crystal & system & functional & remark & result \\
\hline
α-cristobalite SiO2(101) surface with 4.9 single silanol groups per nm² & band of the Si-O stretch of OH bonded to Si (mixed with the bend of OH bonded to Si; motion of the slab's own bonds; 6 modes per cell) at the reacting site before the step O-H* + SiMe2(NMe2)2 → O-SiMe(NMe2)2* + CH4, cell covering 1.6 square nanometres & PBEsol & not checked against measurements; rough, from few k-points & IR band intensity per simulation cell (sum over both field directions parallel to the surface) 740 km/mol \\
H/Si(100)-(2×1) at 1 ML coverage (one H on each dimerized Si) & band of the bend of CH bonded to two C (mixed with the C-C stretch of CH bonded to two C; the 2nd highest in wavenumber of 7 such; one mode per cell) at the reacting site after the step Si-H* + CoCp2 → Si-C5H5* + CoH(C5H5), cell covering 1.2 square nanometres & PBEsol & not checked against measurements; the product may have lower forms; rough, from few k-points & IR band intensity per simulation cell (sum over both field directions parallel to the surface) 6.7 km/mol \\
Si3N4 (amorphous, surface NH2: 4.3 nm⁻², surface NH: 4.3 nm⁻²) & band of the Hf-N stretch of N bonded to two C and Hf (mixed with the torsion of CH3 bonded to N; one mode per cell) at the reacting site after the step N-H* + Hf(NMe2)4 → N-Hf(NMe2)3* + HNMe2, cell covering 1.2 square nanometres & r2SCAN+rVV10 & not checked against measurements; one small patch, and a learned potential made the glass; the product may have lower forms; less sure, as it couples to atoms that were held & out-of-plane IR intensity per cell 5.5 km/mol \\